First-principles data

Q: What does SevenNet-l3i5 (machine-learned potential) give for LiBaCaCuO4 [Pmmm] (1 + 1 superlattice)?
A: The isotropic shear modulus μ (Hill approximation) is 35.40 GPa, the isotropic Young's modulus in the Voigt–Reuss–Hill (VRH) scheme is 92.76 GPa, the maximum phonon frequency at Γ (simulation cell) is 555.8 cm-1, the ν_VRH is 0.310, the polycrystalline longitudinal elastic wave velocity v_l is 5.237 km s⁻¹ and the polycrystalline transverse sound velocity is 2.747 km s⁻¹.

Q: What does PBEsol give for ScInNb2O8 [P21] (2 + 2 superlattice)?
A: The isotropic shear modulus μ (Hill approximation) is 66.71 GPa, the isotropic Young's modulus in the Voigt–Reuss–Hill (VRH) scheme is 177.0 GPa, the ν_VRH is 0.327, the polycrystalline longitudinal elastic wave velocity v_l is 6.841 km s⁻¹, the polycrystalline transverse sound velocity is 3.472 km s⁻¹ and the θ_D from elastic constants is 508.3 K.

Q: What does PET-OMAD-S (machine-learned potential) give for trigonal Cd₂SeS [P3m1] (superlattice period 1 + 1)?
A: The isotropic shear modulus μ (Hill approximation) is 15.36 GPa, the isotropic Young's modulus in the Voigt–Reuss–Hill (VRH) scheme is 42.14 GPa, the ν_VRH is 0.372, the polycrystalline longitudinal elastic wave velocity v_l is 3.777 km s⁻¹, the polycrystalline transverse sound velocity is 1.705 km s⁻¹ and the θ_D from elastic constants is 192.3 K.

Q: What does PET-OMat-S (machine-learned potential) give for MgIrZn [Amm2]?
A: The isotropic shear modulus μ (Hill approximation) is 60.04 GPa, the isotropic Young's modulus in the Voigt–Reuss–Hill (VRH) scheme is 155.4 GPa, the ν_VRH is 0.294, the polycrystalline longitudinal elastic wave velocity v_l is 4.462 km s⁻¹, the polycrystalline transverse sound velocity is 2.408 km s⁻¹ and the θ_D from elastic constants is 324.0 K.

Q: What does PET-OMat-S (machine-learned potential) give for tetragonal TaNbGa [I4mm]?
A: The isotropic shear modulus μ (Hill approximation) is 75.65 GPa, the isotropic Young's modulus in the Voigt–Reuss–Hill (VRH) scheme is 196.6 GPa, the C11 is 232.8 GPa, the C12 is 150.6 GPa, the C13 is 100.7 GPa and the C33 is 298.7 GPa.

Task: estimate the PBEsol result for orthorhombic Pb₂CdS₃ [Immm].
Answer: isotropic shear modulus μ (Hill approximation) 27.25 GPa, isotropic Young's modulus in the Voigt–Reuss–Hill (VRH) scheme 71.73 GPa, ν_VRH 0.316, polycrystalline longitudinal elastic wave velocity v_l 3.732 km s⁻¹, polycrystalline transverse sound velocity 1.935 km s⁻¹ and θ_D from elastic constants 224.5 K

Q: What does SevenNet-0 (machine-learned potential) give for tetragonal Eu₂Li₂Te₂HF [P-4m2] (superlattice period 1 + 1)?
A: The isotropic shear modulus μ (Hill approximation) is 19.84 GPa, the isotropic Young's modulus in the Voigt–Reuss–Hill (VRH) scheme is 51.39 GPa, the maximum phonon frequency at Γ (simulation cell) is 808.1 cm-1, the ν_VRH is 0.295, the polycrystalline longitudinal elastic wave velocity v_l is 3.428 km s⁻¹ and the polycrystalline transverse sound velocity is 1.849 km s⁻¹.

Task: estimate the PBEsol result for tetragonal CrHfC₂ [I4₁/amd].
Answer: isotropic shear modulus μ (Hill approximation) 134.4 GPa, isotropic Young's modulus in the Voigt–Reuss–Hill (VRH) scheme 338.7 GPa, C11 446.0 GPa, C12 126.2 GPa, C13 119.2 GPa and C33 500.3 GPa

Task: estimate the PET-MAD-S 1.6+D3(BJ) (machine-learned potential) result for ZrTiCl4Br4 [P2] (1 + 1 superlattice).
Answer: isotropic shear modulus μ (Hill approximation) 7.27 GPa, isotropic Young's modulus in the Voigt–Reuss–Hill (VRH) scheme 18.51 GPa, maximum phonon frequency at Γ (simulation cell) 356.4 cm-1 and ν_VRH 0.274

Task: estimate the PET-OMAD-S (machine-learned potential) result for SrCdBiH [P4/nmm].
Answer: isotropic shear modulus μ (Hill approximation) 18.54 GPa, isotropic Young's modulus in the Voigt–Reuss–Hill (VRH) scheme 47.60 GPa, C11 75.20 GPa, C12 22.36 GPa, C13 26.35 GPa and C33 41.39 GPa

Q: What does MACE-MPA-0 (machine-learned potential) give for monoclinic W₂Pt₂AlCu [P2₁/m] (superlattice period 2 + 2)?
A: The isotropic shear modulus μ (Hill approximation) is 64.11 GPa, the isotropic Young's modulus in the Voigt–Reuss–Hill (VRH) scheme is 173.7 GPa, the ν_VRH is 0.354, the polycrystalline longitudinal elastic wave velocity v_l is 4.250 km s⁻¹, the polycrystalline transverse sound velocity is 2.020 km s⁻¹ and the θ_D from elastic constants is 274.7 K.

Q: What does PET-OMat-S+D3(BJ) (machine-learned potential) give for monoclinic Cs₂AuCuTeSe [C2/m] (superlattice period 2 + 2)?
A: The isotropic shear modulus μ (Hill approximation) is 5.56 GPa, the isotropic Young's modulus in the Voigt–Reuss–Hill (VRH) scheme is 14.86 GPa, the ν_VRH is 0.335, the polycrystalline longitudinal elastic wave velocity v_l is 2.085 km s⁻¹, the polycrystalline transverse sound velocity is 1.038 km s⁻¹ and the θ_D from elastic constants is 102.0 K.